DFT results

r²SCAN gives monoclinic Ag2Al6AsP3S4 in Pm a volume of 21.2 Å³/atom.